DFT results

one-shot HSE06 on r2SCAN+rVV10 orbitals and geometries gives an m-ZrO₂ (-111) slab in vacuum (P21/c, 6 cation layers) (2×1 lateral cell, bare surfaces) (remark: not checked against measurements; the k-mesh can miss a band edge) an ionisation energy (mean of both faces) of 7.60 eV, an electron affinity (mean of both faces) of 2.52 eV and a calculated band gap (counting any surface states) of 5.08 eV.
one-shot HSE06 on r2SCAN+rVV10 orbitals and geometries gives an unsupported (112) nanosheet comprising 8 cationic layers of t-Hf₀.₅Zr₀.₅O₂ (P42/nmc) (indexing cell: 3.6 × 3.6 × 5.2 Å, cation order: alternating Hf/Zr planes, H₂O coverage: 3 per 37 Å² cell on each face) (remark: this method missed its lab check; it may have no barrier to the lower form; some molecules are loosely bound and turn easily; sensitive to the arrangement of H; only metastable; the k-mesh can miss a band edge) an ionisation energy (from the bulk band edge, mean of both faces) of 7.89 eV.
one-shot HSE06 on r2SCAN+rVV10 orbitals and geometries gives a free-standing (100) film of 8 cation layers cut from tetragonal (P42/nmc) HfO2 (indexed on a 3.6 × 3.6 × 5.2 Å cell, with 1 × (O added as a peroxide) on each face per 37 Å² cell) (remark: this method missed its lab check; it may have no barrier to the lower form; only metastable; the k-mesh can miss a band edge) an ionisation energy (from the bulk band edge, mean of both faces) of 7.78 eV.